We ran DFT (PBEsol) on CuLiCl2 (space group P4/mmm) and found that its lowest optical-branch frequency at the BZ center (negative for an imaginary mode) is -144.9 cm^-1.